Computed values

crystal  symmetry  case  theory  remark  lowest plasmon energy (best-conducting or mean polarization) [eV]
Sc3SbSe2  C2/c, no. 15  -  r2SCAN, for the best-conducting or the mean polarisation  above a zero of ε1 at 1.48 eV that is too damped to count  17.71
Ho4GaSe3  Pm-3m, no. 221  -  r2SCAN+rVV10, for the best-conducting or the mean polarisation  above a zero of ε1 at 0.71 eV that is too damped to count  15.80
Y2In2S  R-3m, no. 166  -  r2SCAN, for the best-conducting or the mean polarisation  above a zero of ε1 at 5.99 eV that is too damped to count  12.68
Sc2ZnN  P63/mmc, no. 194  -  r2SCAN, for the best-conducting or the mean polarisation  above a zero of ε1 at 2.11 eV that is too damped to count  13.33
Mn3Pd7  Cmmm, no. 65  -  r2SCAN+rVV10, for the best-conducting or the mean polarisation  above a zero of ε1 at 1.79 eV that is too damped to count  8.26
La4Te3S  R-3m, no. 166  -  r2SCAN+rVV10, for the best-conducting or the mean polarisation  above a zero of ε1 at 1.93 eV that is too damped to count  10.60
Th5CoSb3  P63/mcm, no. 193  -  r2SCAN+rVV10, for the best-conducting or the mean polarisation  above a zero of ε1 at 2.44 eV that is too damped to count  14.83
BiIrO4  P21/c, no. 14  -  r2SCAN, for the best-conducting or the mean polarisation  above a zero of ε1 at 1.84 eV that is too damped to count  10.54
Ti4MoN4  I4/m, no. 87  -  r2SCAN, for the best-conducting or the mean polarisation  above a zero of ε1 at 4.19 eV that is too damped to count  13.42
1T-PdSe2  P-3m1  -  r2SCAN, for the best-conducting or the mean polarisation  -  5.55
YUB8  Cmmm, no. 65  -  r2SCAN, for the best-conducting or the mean polarisation  above a zero of ε1 at 0.39 eV that is too damped to count  18.66
SrRh6Si4  P-6m2, no. 187  -  r2SCAN, for the best-conducting or the mean polarisation  above a zero of ε1 at 0.52 eV that is too damped to count  18.41
Sc5GeTe4  I4/m  -  r2SCAN+rVV10, for the best-conducting or the mean polarisation  above a zero of ε1 at 1.23 eV that is too damped to count  17.00
In3Te4  R-3m, no. 166  -  r2SCAN, for the best-conducting or the mean polarisation  above a zero of ε1 at 0.91 eV that is too damped to count  14.53
ScRhGe  Pnma, no. 62  -  r2SCAN, for the best-conducting or the mean polarisation  above a zero of ε1 at 0.47 eV that is too damped to count  17.46
HfSiTe  P4/nmm, no. 129  -  r2SCAN, for the best-conducting or the mean polarisation  above a zero of ε1 at 1.43 eV that is too damped to count  18.66
CuRuO4  Pnc2, no. 30  -  r2SCAN, for the best-conducting or the mean polarisation  above a zero of ε1 at 0.22 eV that is too damped to count  10.50
Bi2O2(BO3)  Cmc21, no. 36  -  r2SCAN, for the best-conducting or the mean polarisation  above a zero of ε1 at 1.16 eV that is too damped to count  10.89
Y4SnTe3  Cmmm, no. 65  wavelength: 300, thickness: 10  r2SCAN, for the best-conducting or the mean polarisation  above a zero of ε1 at 1.38 eV that is too damped to count  16.10
La3Pd4Zn7  Immm, no. 71  -  r2SCAN, for the best-conducting or the mean polarisation  -  12.07
Sc6SbSe5  C2/m  wavelength: 633, thickness: 10  PBEsol, for the best-conducting or the mean polarisation  above a zero of ε1 at 1.68 eV that is too damped to count  17.47
NbPtGe  Pnma, no. 62  -  r2SCAN, for the best-conducting or the mean polarisation  above a zero of ε1 at 0.72 eV that is too damped to count  21.34
ScV2Al4  I4/mmm, no. 139  wavelength: 633, thickness: 10  PBEsol, for the best-conducting or the mean polarisation  above a zero of ε1 at 0.53 eV that is too damped to count  16.10
Mn6Fe7  R-3m  -  r2SCAN, for the best-conducting or the mean polarisation  above a zero of ε1 at 0.50 eV that is too damped to count  10.06
CaTi3Bi4  Fmmm, no. 69  -  r2SCAN, for the best-conducting or the mean polarisation  above a zero of ε1 at 0.52 eV that is too damped to count  15.93
YTh3  Pm-3m, no. 221  -  r2SCAN+rVV10, for the best-conducting or the mean polarisation  -  8.96
Ca3Pd2Bi3  Cmcm, no. 63  -  r2SCAN, for the best-conducting or the mean polarisation  above a zero of ε1 at 1.12 eV that is too damped to count  12.41
FeCo4Ga  C2/m, no. 12  -  r2SCAN, for the best-conducting or the mean polarisation  above a zero of ε1 at 5.81 eV that is too damped to count  16.07
Sc2TiN3  I4/mmm, no. 139  -  r2SCAN, for the best-conducting or the mean polarisation  -  1.58
Ta2VC3  P-3m1, no. 164  -  r2SCAN, for the best-conducting or the mean polarisation  above a zero of ε1 at 2.04 eV that is too damped to count  23.83
SrBiMn2O6  I4mm, no. 107  -  r2SCAN, for the best-conducting or the mean polarisation  above a zero of ε1 at 1.27 eV that is too damped to count  10.69
Y3MnCo8  R-3m, no. 166  -  r2SCAN, for the best-conducting or the mean polarisation  above a zero of ε1 at 0.30 eV that is too damped to count  14.14